First-principles data

anatase TiO2 co-doped with 1 Zn and 1 W on Ti sites per 16 formula units, fully optimized lattice, most stable atomic arrangement found | HSE06 on r²SCAN+rVV10 geometries (remark: the same calculation in r2SCAN+rVV10 missed its lab check; these methods wrongly put other TiO2 phases below rutile) | ΔE vs. rutile -57.8 meV per formula unit
anatase TiO2 with 4 Zn for Ti and 8 Sb for Ti in 12 formula units, lowest arrangement found, stress-free | r²SCAN+rVV10 (remark: this method missed its lab check; these methods wrongly put other TiO2 phases below rutile) | ΔE vs. rutile 392.7 meV per formula unit